Calculated properties

[PBEsol0] Sc3Ga2AlN6 (No. 8): calculated widest gap near the Fermi level = 3.993 eV, calculated gap between filled and empty levels = 3.993 eV